First-principles data

HSE06 on r²SCAN geometries predicts that an O atom (bonded to 2 Ga and 1 Zn at 1.83 to 1.98 Å) in a-InGaZnO<sub>4</sub> (low density, 5.24 g/cc) (pristine, quenched model 7) (remark: such values missed their lab check; a learned potential made the glass) has a quadrupole coupling C_Q of ¹⁷O of 5.78 MHz.